Calculated properties

HgAuBi2As2 (space group Pm) by PBEsol (remark: doubtful) → N(E) within ~0.2 eV of EF 0.374 states/eV per atom
Sr2Li2MgO2Se2 (space group I4/mmm) by PBEsol → calculated band gap Eg 2.8 eV
LaInF6 (space group R-3) by r2SCAN (remark: doubtful) → hole effective mass mh* harmonically averaged over directions 1.399 m_0
P2SSe2 (space group C2/m) by HSE06+D3(BJ) → calculated smallest valence-to-conduction band gap at the same k-point 0.848 eV, hole effective mass mh* harmonically averaged over directions 0.257 m_0
Ca2MgNSb (space group P4/mmm) by PBEsol → mean atomic volume 20 Å³ per atom
CSbO3 (space group R-3m) by r2SCAN+D3(BJ)-ATM (remark: doubtful) → hole effective mass mh* harmonically averaged over directions 1.009 m_0
La3ScS4 (space group Pm-3m) by HSE06 → K0 89 GPa
TaW5 (space group Cmmm), at 6 GPa by vdW-DF3-opt1 → mean atomic volume 16 Å³ per atom
Sr3Ag2Mg2P4 (space group P-3m1), +2% biaxial strain in the (10-10) plane, other dimensions held by PET-OMAD-S (machine-learned potential) (remark: without LO-TO splitting) → highest-frequency Γ mode without LO–TO splitting 312 cm⁻¹
Ca2AlBiO6 (space group I4/m) by HSE06 → mean atomic volume 12 Å³ per atom
AgGaGeSe4 (space group I-4) by PBEsol → elastic constant C13 30.94 GPa, elastic constant C33 56.00 GPa, elastic constant C44 28.35 GPa, νH 0.268, vL (polycrystal) 3.371 km/s, vt (polycrystal) 1.898 km/s
In2AlP2Sb (space group P3m1) by vdW-DF-cx → calculated band gap Eg 0.0 eV
NbV3O10 (space group P1) by PBEsol → vt (polycrystal) 1.732 km/s, Debye temperature from elastic constants 215.3 K
Sn2P2Te5 (space group P-3m1) by BEEF-vdW → E_form 0.0 eV per atom
TiMo2 (space group Cmme) by PBEsol → lowest optical phonon frequency at Γ (imaginary shown as negative) 44.18 cm⁻¹
Ta2InC (space group R3m) by HSE06 → calculated band gap Eg 0.0 eV